Er₇Pb₃Te₁₄Tl [R3, rhombohedral], temperature: 300; Boltzmann equation in PET-OMat, on a structure that the potential relaxed and DFT didn't; 4ph share of the total scattering rate of heat-carrying phonons at 300 K (phonon BTE with an ML potential): 8 %; phonon MFP at 50% of cumulative κ_L at 300 K from the Boltzmann transport equation with an MLIP: 27.2 nm